compound & symmetry & system & functional & remark & result \\
\hline
PaLi$_3$S$_4$ & P2/c & N-for-S substitution & r2SCAN, against HSE06's band edges & - & defect's donor level, below the conduction-band bottom 1.51 eV; defect's acceptor level, above the valence-band top 1.27 eV; peak of the defect's emission 1.28 eV; defect's classical barrier to capture 0.67 eV \\
In$_4$CdAs$_4$Se & R3m & Al interstitial & a hydrogen-like model (on r2SCAN+rVV10's band mass) & a hydrogen-like estimate & defect's donor level, below the conduction-band bottom 0.00 eV \\
Bi14MoO24 & P1 & interstitial S & r2SCAN, against HSE06's band edges & - & defect's donor level, below the conduction-band bottom 1.96 eV; defect's acceptor level, above the valence-band top 1.84 eV; defect's deepest level, from the nearer band edge 1.84 eV \\
RhSe$_2$Cl$_7$ & P2$_1$/c & Mg-for-Rh substitution & r2SCAN+rVV10, against HSE06's band edges & - & defect's donor level, below the conduction-band bottom 2.17 eV; defect's acceptor level, above the valence-band top 1.42 eV; defect's deepest level, from the nearer band edge 1.42 eV \\
CdMg$_3$S$_4$ & P$\bar{4}$3m & P-for-S substitution & r2SCAN, against HSE06's band edges & - & defect's donor level, below the conduction-band bottom 2.79 eV; defect's deepest level, from the nearer band edge 1.73 eV; defect's acceptor level, above the valence-band top 1.73 eV; defect's classical barrier to capture 0.98 eV; peak energy of the acceptor's emission 1.48 eV \\
Cd$_2$TeSe & P$\bar{4}$m2 & P-for-Se substitution & r2SCAN+rVV10, against HSE06's band edges & - & defect's donor level, below the conduction-band bottom 1.35 eV; defect's acceptor level, above the valence-band top 0.15 eV; defect's deepest level, from the nearer band edge 0.15 eV; peak of the defect's emission 1.13 eV; defect's classical barrier to capture 4.42 eV \\
Ga$_2$MgGeN$_4$ & I$\bar{4}$2m & Ag interstitial & a hydrogen-like model (on r2SCAN's band mass) & a hydrogen-like estimate & defect's donor level, below the conduction-band bottom 0.03 eV \\
minium (Pb$_3$O$_4$) & - & F interstitial & r2SCAN, against HSE06's band edges & - & defect's donor level, below the conduction-band bottom 1.38 eV; defect's acceptor level, above the valence-band top 0.71 eV; defect's deepest level, from the nearer band edge 0.71 eV \\
Si19Te8 & R3c & As on Te's site & r2SCAN, against HSE06's band edges & - & defect's donor level, below the conduction-band bottom 1.02 eV; defect's acceptor level, above the valence-band top 0.39 eV; defect's deepest level, from the nearer band edge 0.39 eV \\
In$_4$ZnP$_4$S & R3m & H interstitial & r2SCAN, against HSE06's band edges & - & defect's donor level, below the conduction-band bottom 0.50 eV; defect's deepest level, from the nearer band edge 0.50 eV; defect's acceptor level, above the valence-band top 0.83 eV; formation energy of interstitial H⁺ at the valence-band top 0.77 eV \\
Al$_5$Bi$_3$O$_{12}$ & Ia$\bar{3}$d & Ti-for-Bi substitution & r2SCAN, against HSE06's band edges & - & defect's donor level, below the conduction-band bottom 2.19 eV; defect's acceptor level, above the valence-band top 3.30 eV; defect's deepest level, from the nearer band edge 2.17 eV \\
Ti$_3$Sr$_4$O$_{10}$ & I4/mmm & Bi-for-Ti substitution & r2SCAN, against HSE06's band edges & - & defect's donor level, below the conduction-band bottom 0.76 eV; defect's acceptor level, above the valence-band top 2.66 eV; defect's deepest level, from the nearer band edge 0.76 eV \\
BeCd$_3$O$_4$ & Pmn2$_1$ & Li-for-Be substitution & r2SCAN, against HSE06's band edges & - & defect's donor level, below the conduction-band bottom 1.43 eV; defect's acceptor level, above the valence-band top 0.60 eV; defect's deepest level, from the nearer band edge 0.60 eV \\
zinc-blende AlP & F-43m & Mn on Al's site & r2SCAN, against HSE06's band edges & - & defect's donor level, below the conduction-band bottom 1.83 eV; defect's acceptor level, above the valence-band top 0.98 eV; defect's deepest level, from the nearer band edge 0.98 eV; peak of the defect's emission 1.10 eV; defect's classical barrier to capture 1.42 eV \\
Ta$_3$YN$_6$ & P2$_1$/m & Ni interstitial & r2SCAN, against HSE06's band edges & - & defect's donor level, below the conduction-band bottom 0.36 eV; defect's deepest level, from the nearer band edge 0.58 eV \\
Ti$_3$Sr$_2$O$_8$ & C2/m & Y-for-Ti substitution & r2SCAN, against HSE06's band edges & - & defect's donor level, below the conduction-band bottom 3.46 eV; defect's acceptor level, above the valence-band top 1.05 eV; defect's deepest level, from the nearer band edge 1.05 eV \\